Calculations on BaNi<sub>2</sub>S<sub>4</sub> (P2<sub>1</sub>/m, No. 11) with r²SCAN yield a square root of the a-axis mean-square displacement of S at 298 K of 0.088 Å, a b-axis RMS displacement of S at 298 K of 0.089 Å and a u<sub>rms</sub> of S along c at 298 K of 0.098 Å.
With r²SCAN, we obtain for CuBe<sub>2</sub>GaSe<sub>4</sub> (I-42m, No. 121) a u<sub>rms</sub> of Cu along c at 298 K of 0.108 Å, an rms vibrational amplitude of copper in a direction perpendicular to c at 298 K of 0.111 Å, a u<sub>rms</sub> of Be along c at 298 K of 0.101 Å, an rms vibrational amplitude of beryllium in a direction perpendicular to c at 298 K of 0.100 Å, a u<sub>rms</sub> of Ga along c at 298 K of 0.086 Å and an rms vibrational amplitude of gallium in a direction perpendicular to c at 298 K of 0.089 Å.
Calculations on ordered Ba<sub>0.5</sub>Ca<sub>0.5</sub>O (Pnma, No. 62) with r²SCAN yield a square root of the a-axis mean-square displacement of Ba at 298 K of 0.086 Å, a b-axis RMS displacement of Ba at 298 K of 0.090 Å, a u<sub>rms</sub> of Ba along c at 298 K of 0.088 Å, a square root of the a-axis mean-square displacement of Ca at 298 K of 0.079 Å, a b-axis RMS displacement of Ca at 298 K of 0.083 Å and a u<sub>rms</sub> of Ca along c at 298 K of 0.077 Å.
Calculations on SrGaAsO (P6<sub>3</sub>mc, No. 186) with r²SCAN yield a u<sub>rms</sub> of Sr along c at 298 K of 0.106 Å, an rms vibrational amplitude of strontium in a direction perpendicular to c at 298 K of 0.089 Å, a u<sub>rms</sub> of Ga along c at 298 K of 0.086 Å, an rms vibrational amplitude of gallium in a direction perpendicular to c at 298 K of 0.091 Å, a u<sub>rms</sub> of As along c at 298 K of 0.090 Å and an rms vibrational amplitude of arsenic in a direction perpendicular to c at 298 K of 0.086 Å.
Calculations on K<sub>2</sub>(OH)Br (P2<sub>1</sub>/m, No. 11) with r²SCAN yield a square root of the a-axis mean-square displacement of H at 298 K of 0.178 Å, a b-axis RMS displacement of H at 298 K of 0.241 Å, a u<sub>rms</sub> of H along c at 298 K of 0.230 Å, a square root of the a-axis mean-square displacement of Br at 298 K of 0.167 Å, a b-axis RMS displacement of Br at 298 K of 0.157 Å and a u<sub>rms</sub> of Br along c at 298 K of 0.152 Å.
With r²SCAN, we obtain for Bi7O5F11 (C2) a square root of the a-axis mean-square displacement of Bi at 298 K of 0.089 Å, a b-axis RMS displacement of Bi at 298 K of 0.092 Å, a u<sub>rms</sub> of Bi along c at 298 K of 0.088 Å, a square root of the a-axis mean-square displacement of O at 298 K of 0.102 Å, a b-axis RMS displacement of O at 298 K of 0.109 Å and a u<sub>rms</sub> of O along c at 298 K of 0.082 Å.
With r2SCAN+rVV10, we obtain for BaSnP2Se8 (P-3) a u<sub>rms</sub> of Se along c at 298 K of 0.139 Å and an rms vibrational amplitude of selenium in a direction perpendicular to c at 298 K of 0.125 Å.
Calculations on InAsS<sub>3</sub> (Pnma, No. 62) with r2SCAN+rVV10 yield a square root of the a-axis mean-square displacement of S at 298 K of 0.133 Å, a b-axis RMS displacement of S at 298 K of 0.103 Å and a u<sub>rms</sub> of S along c at 298 K of 0.129 Å.
Calculations on LiAsF<sub>6</sub>·3H<sub>2</sub>O (P6<sub>3</sub>mc, No. 186) with r2SCAN+rVV10 yield a u<sub>rms</sub> of O along c at 298 K of 0.148 Å, an rms vibrational amplitude of oxygen in a direction perpendicular to c at 298 K of 0.153 Å, a u<sub>rms</sub> of F along c at 298 K of 0.233 Å and an rms vibrational amplitude of fluorine in a direction perpendicular to c at 298 K of 0.165 Å.
With r²SCAN, we obtain for Sc<sub>2</sub>Zr<sub>3</sub>Fe<sub>2</sub> (C2/m, No. 12) a square root of the a-axis mean-square displacement of Fe at 298 K of 0.102 Å, a b-axis RMS displacement of Fe at 298 K of 0.086 Å and a u<sub>rms</sub> of Fe along c at 298 K of 0.096 Å.
Calculations on Na<sub>3</sub>Y<sub>3</sub>(BO<sub>3</sub>)<sub>4</sub> (P6<sub>3</sub>mc, No. 186) with r²SCAN yield a u<sub>rms</sub> of O along c at 298 K of 0.107 Å and an rms vibrational amplitude of oxygen in a direction perpendicular to c at 298 K of 0.103 Å.
Calculations on Gd<sub>3</sub>GaO<sub>6</sub> (Cmc2<sub>1</sub>, No. 36) with r²SCAN yield a square root of the a-axis mean-square displacement of Gd at 298 K of 0.066 Å, a b-axis RMS displacement of Gd at 298 K of 0.067 Å, a u<sub>rms</sub> of Gd along c at 298 K of 0.065 Å, a square root of the a-axis mean-square displacement of Ga at 298 K of 0.075 Å, a b-axis RMS displacement of Ga at 298 K of 0.068 Å and a u<sub>rms</sub> of Ga along c at 298 K of 0.059 Å.
Calculations on Ta2Co (I4/mcm) with r²SCAN yield a u<sub>rms</sub> of Ta along c at 298 K of 0.060 Å, an rms vibrational amplitude of tantalum in a direction perpendicular to c at 298 K of 0.065 Å, a u<sub>rms</sub> of Co along c at 298 K of 0.056 Å and an rms vibrational amplitude of cobalt in a direction perpendicular to c at 298 K of 0.067 Å.
With r²SCAN, we obtain for SrPt(BO<sub>3</sub>)<sub>2</sub> (R-3, No. 148) a u<sub>rms</sub> of Sr along c at 298 K of 0.076 Å, an rms vibrational amplitude of strontium in a direction perpendicular to c at 298 K of 0.088 Å, a u<sub>rms</sub> of Pt along c at 298 K of 0.069 Å, an rms vibrational amplitude of platinum in a direction perpendicular to c at 298 K of 0.054 Å, a u<sub>rms</sub> of B along c at 298 K of 0.082 Å and an rms vibrational amplitude of boron in a direction perpendicular to c at 298 K of 0.070 Å.
With r²SCAN, we obtain for Sr<sub>3</sub>YRhO<sub>6</sub> (R-3c, No. 167) a u<sub>rms</sub> of O along c at 298 K of 0.074 Å and an rms vibrational amplitude of oxygen in a direction perpendicular to c at 298 K of 0.085 Å.
With r²SCAN, we obtain for gadolinium oxyorthosilicate (Gd<sub>2</sub>SiO<sub>5</sub>) (C2/c, No. 15) a square root of the a-axis mean-square displacement of Gd at 298 K of 0.073 Å, a b-axis RMS displacement of Gd at 298 K of 0.077 Å, a u<sub>rms</sub> of Gd along c at 298 K of 0.068 Å, a square root of the a-axis mean-square displacement of Si at 298 K of 0.066 Å, a b-axis RMS displacement of Si at 298 K of 0.067 Å and a u<sub>rms</sub> of Si along c at 298 K of 0.073 Å.